Calculations on anatase O2Ti (I41/amd) (biaxial ε∥ = +3%, (001) plane) with PET-MAD-S 1.6 (machine-learned potential) yield an elastic strain energy of 17.90 meV atom⁻¹ and a ⟨σ∥⟩ (tension positive) of 8.363 GPa. With PBEsol, we obtain for In5P4Sb (I-4m2) (ε_[100] = -1%, uniaxial) an elastic strain energy of 0.670 meV atom⁻¹ and an axial stress under uniaxial loading (tensile positive) of -0.786 GPa.